## hydroxylated m-ZrO$_{2}$($\bar{1}$11) at a bridging OH coverage of 4.5 nm⁻², C atom (bonded to O and Ru; one of 2 alike) of intact adsorbed RuCpEt(CO)2, adsorbed at an areal density of 0.75/nm²
r2SCAN ΔSCF on r2SCAN+rVV10 geometries results
remark: not checked against measurements
core-level C 1s binding-energy shift (relative to C bonded to O and Ru in gaseous RuCpEt(CO)2): -0.28 eV
initial-state part of the C 1s shift (relative to C bonded to O and Ru in gaseous RuCpEt(CO)2): 0.86 eV
final-state (screening) part of the C 1s shift (relative to C bonded to O and Ru in gaseous RuCpEt(CO)2): -1.14 eV

## (101) face of alpha-cristobalite SiO$_{2}$ carrying 4.9 hydroxyls per square nanometre as single silanols, C atom (in C6H8Ir; bonded to 2 H and 2 C; one of 2 alike) of the adsorbed product of the step O-H* + Ir(MeCp)(chd) → O-Ir(chd)* + MeCpH (chd = 1,3-cyclohexadiene), adsorbed at an areal density of 0.61/nm²
HSE06 ΔSCF on r2SCAN+rVV10 geometries results
remark: not checked against measurements; the product may have lower forms
core-level C 1s binding-energy shift (relative to C bonded to 2 H and 2 C in gaseous Ir(MeCp)(chd)): 0.53 eV

## bare Cu(100), C atom (in C6H18N3Ti; bonded to 3 H and N; one of 6 alike) of the adsorbed product of the step Ti(NMe2)4 → Ti(NMe2)3* + NMe2*, coverage 0.99 per nm²
r2SCAN ΔSCF on r2SCAN+rVV10 geometries results
remark: not checked against measurements; the product may have lower forms; the hole is probably overscreened in this small cell; a charge-transfer final state, so the main line may lie higher
core-level C 1s binding-energy shift (relative to C bonded to 3 H and N in gaseous Ti(NMe2)4, a mean over 8 such atoms, after adding the adsorbate-free surface's work function): 0.01 eV
final-state (screening) part of the C 1s shift (relative to C bonded to 3 H and N in gaseous Ti(NMe2)4, a mean over 8 such atoms, after adding the adsorbate-free surface's work function): -1.49 eV

## amorphous HfO$_{2}$ surface at a coverage of 6.7 OH per nm², C atom (in C7H11HfN; bonded to H, 2 C and Hf; one of 5 alike) of the adsorbed product of the step O-H* + O-Hf(C5H5)(NMe2)2* → (O)2Hf(C5H5)(NMe2)* + HNMe2 (earlier: HfCp(NMe2)3 binds at O-H and loses NMe2 as HNMe2), adsorbed at an areal density of 0.84/nm²
PBEsol ΔSCF on r2SCAN+rVV10 geometries results
remark: not checked against measurements; one small patch, and a learned potential made the glass; the product may have lower forms
ΔE$_{B}$(C 1s) vs. C bonded to H, 2 C and Hf in HfCp(NMe2)3(g): -0.79 eV